{"formula": "tetragonal Co4HfZrSi4", "sg": "P4/mmm", "xc": "PET-OMat-S (machine-learned potential)", "shear modulus (Hill average) [GPa]": 98.84, "Young's modulus (Hill average) [GPa]": 250.5, "elastic constant C11 [GPa]": 288.1, "elastic constant C12 [GPa]": 130.6, "elastic constant C13 [GPa]": 118.3, "elastic constant C33 [GPa]": 303.2}
{"formula": "cubic HgPb3S4", "sg": "Pm-3m", "xc": "PET-OMat-S (machine-learned potential)", "shear modulus (Hill average) [GPa]": 24.67, "Young's modulus (Hill average) [GPa]": 64.37, "highest zone-centre vibration of the computed cell [cm⁻¹]": 129.8}
{"formula": "Cd4S3O", "sg": "Pm-3m", "xc": "DFT (PBEsol)", "shear modulus (Hill average) [GPa]": 39.22, "Young's modulus (Hill average) [GPa]": 103.0, "highest zone-centre vibration of the computed cell [cm⁻¹]": 287.0, "Poisson's ratio (Hill average)": 0.313, "longitudinal speed of sound in a polycrystal [km/s]": 4.725, "transverse speed of sound in a polycrystal [km/s]": 2.467}
{"formula": "PtPdNi2Ge4", "sg": "Pm", "xc": "PET-OMat-S (machine-learned potential)", "shear modulus (Hill average) [GPa]": 50.36, "Young's modulus (Hill average) [GPa]": 133.9, "highest zone-centre vibration of the computed cell [cm⁻¹]": 245.7}
{"formula": "orthorhombic FeCoPtNi", "sg": "Pmmm", "xc": "PET-OMat-S (machine-learned potential)", "shear modulus (Hill average) [GPa]": 96.27, "Young's modulus (Hill average) [GPa]": 244.8}
{"formula": "diamond cubic silicon", "lab value": "shear modulus 66.2 GPa, Young's modulus 160 GPa (diamond), C11 165.6 GPa (cubic, single crystal), C12 63.94 GPa (cubic, single crystal, 298 K), C44 80 GPa (cubic), Poisson's ratio 0.28 (diamond cubic, 300 K, (100) orientation)", "xc": "r2SCAN meta-GGA", "shear modulus (Hill average) [GPa]": 69.37, "Young's modulus (Hill average) [GPa]": 168.2, "elastic constant C11 [GPa]": 168.9, "elastic constant C12 [GPa]": 61.84, "elastic constant C44 [GPa]": 82.52, "Poisson's ratio (Hill average)": 0.212}
{"formula": "cubic Sr2ZnTeO6", "sg": "Fm-3m", "xc": "DFT (PBE)", "shear modulus (Hill average) [GPa]": 60.00, "Young's modulus (Hill average) [GPa]": 153.2, "elastic constant C11 [GPa]": 175.6, "elastic constant C12 [GPa]": 83.84, "elastic constant C44 [GPa]": 71.82, "Poisson's ratio (Hill average)": 0.277}
{"formula": "cubic HfZr3Pt4Ge4", "sg": "P-43m", "xc": "PET-OMat-S (machine-learned potential)", "shear modulus (Hill average) [GPa]": 56.58, "Young's modulus (Hill average) [GPa]": 149.8, "highest zone-centre vibration of the computed cell [cm⁻¹]": 230.2, "energy of mixing from ZrPtGe and HfPtGe in the F-43m structure [meV/atom]": -0.528, "Poisson's ratio (Hill average)": 0.324, "longitudinal speed of sound in a polycrystal [km/s]": 4.524}
{"formula": "monoclinic Li2Pd2PtSN8", "sg": "C2/m", "xc": "PET-MAD-S 1.6 (machine-learned potential)", "shear modulus (Hill average) [GPa]": 55.00, "Young's modulus (Hill average) [GPa]": 144.0, "highest zone-centre vibration of the computed cell [cm⁻¹]": 701.4, "energy of mixing from Li2Pd3SN8 and Li2Pt3SN8 in the R-3m structure [meV/atom]": -16.03}
{"formula": "hexagonal Hf2ZrW3N6", "sg": "P-6", "xc": "PET-OMat-S (machine-learned potential)", "shear modulus (Hill average) [GPa]": 145.7, "Young's modulus (Hill average) [GPa]": 371.9, "elastic constant C11 [GPa]": 447.1, "elastic constant C12 [GPa]": 217.4, "elastic constant C13 [GPa]": 150.5, "elastic constant C33 [GPa]": 569.9}
{"formula": "rhombohedral SrPbF4", "sg": "R-3m", "xc": "SevenNet-0 (machine-learned potential)", "shear modulus (Hill average) [GPa]": 27.49, "Young's modulus (Hill average) [GPa]": 71.81, "elastic constant C11 [GPa]": 98.52, "elastic constant C12 [GPa]": 43.60, "elastic constant C13 [GPa]": 44.69, "elastic constant C33 [GPa]": 92.27}
{"formula": "hexagonal ordered Ta0.5Nb0.5N", "sg": "P-6m2", "xc": "PET-MAD-S 1.6 (machine-learned potential)", "shear modulus (Hill average) [GPa]": 184.9, "Young's modulus (Hill average) [GPa]": 447.8, "elastic constant C11 [GPa]": 497.1, "elastic constant C12 [GPa]": 183.0, "elastic constant C13 [GPa]": 92.18, "elastic constant C33 [GPa]": 595.9}